At the r2SCAN+rVV10 level, Pm-3m ThTe(100) on I4/mmm Ca4Bi2O(001) shows a minimum interfacial distance of 3.29 Å and an interfacial dipole energy of 1.31 eV.